clean GaAs(001) beta2(2x4), reaction Sb(CH3)3(g) → Sb(CH3)2* + CH3* (dissociative adsorption; Sb(CH3)2 goes to the As atom and CH3 to the Ga atom) at a threefold atom at the trench's edge and the dimer atom that it bears (bare Ga and bare As), 2.55 nm² surface cell by r2SCAN+rVV10 => Sb-As distance at the transition state (a bond that the reaction forms) 3.05 Å, C-Ga distance at the transition state (a bond that the reaction forms) 2.09 Å, Sb-C distance at the transition state (a bond that the reaction breaks) 2.85 Å, lower bound on the transition state's imaginary frequency 97 cm-1